Computed values

HSE06 gives the (0001) Bi2Ti6N surface (P-3m1) (14.4 Å thin film) a calculated bandgap energy of 0.00 eV.
HISS predicts that YBr3 (R-3) has a calculated bandgap energy of 5.57 eV.